DFT results

AM05 predicts that Ag2Co5Cu (P3m1) (remark: doubtful: it includes the strain energy of another functional's geometry) has a formation enthalpy of 0.26 eV atom⁻¹. DFT-r2SCAN gives CoSn4 (I41/acd) a formation enthalpy of 0.07 eV atom⁻¹.